First-principles data

| compound | space group | theory | electron effective mass along b [m0] | conduction-band effective mass along a [m0] | effective electron mass in the c direction [m0] |
|---|---|---|---|---|---|
| C12H12CoN10O2 | Aea2 | r2SCAN+rVV10 | 5.0 | 7.6 | 38 |